First-principles data

Compound, Symmetry, Method, Remark, "Total Fermi surface area, summed over both spins [Å⁻²]", vF (Fermi-surface average) [×10⁵ m/s], Fermi-level DOS per atom [states/(eV atom)]
D022 HfGa3, "I4/mmm, tetragonal", HSE06, not checked against measurements, 20.2, 10.6, 0.210
B2 MgAg, Pm-3m, HSE06, not checked against measurements, 33.3, 15.3, 0.250
CsCl-type OsSi, -, HSE06, not checked against measurements, 19.7, 13.8, 0.121
cubic W, "Im-3m, cubic", PBEsol, not checked against measurements, 38.8, 9.83, 0.440